Computed values

BiTi8O7 (Cmmm) was studied in r2SCAN, where its second-order elastic constant C<sub>44</sub> equals 79.6 GPa, its second-order elastic constant C<sub>55</sub> equals 104 GPa and its second-order elastic constant C<sub>66</sub> equals 71.1 GPa.